[DFT-HSE06] monoclinic Ga₂O₃, lithium–titanium complex (Li_Ga–Ti_Ga), charge 0, spin 1/2, on the Ga site with 4 O at a mean 1.84 Å and the Ga site with 6 O at a mean 2.00 Å, about C1 symmetry, nucleus: Li with 4 O at 1.84 to 1.95 Å, part of the defect, 1.95 Å from the atom with the most spin: smallest-magnitude principal component of the ⁷Li HFC tensor = 2.87 MHz, ⁷Li A-tensor eigenvalue with the second-largest absolute value = -5.26 MHz, largest-magnitude principal value of the ⁷Li hyperfine tensor = -6.03 MHz
[DFT-HSE06] MgO, lithium–lithium complex (Li_Mg–Li_Mg), charge -1, spin 1/2, about C2v symmetry, nucleus: Li with 5 O at 2.02 to 2.19 Å, part of the defect, 2.33 Å from the atom with the most spin, mean of 2 alike (remark: HSE06, which gave the structure, may spread the hole too far): smallest-magnitude principal component of the ⁷Li HFC tensor = 0.08 MHz, ⁷Li A-tensor eigenvalue with the second-largest absolute value = -5.14 MHz, largest-magnitude principal value of the ⁷Li hyperfine tensor = -5.61 MHz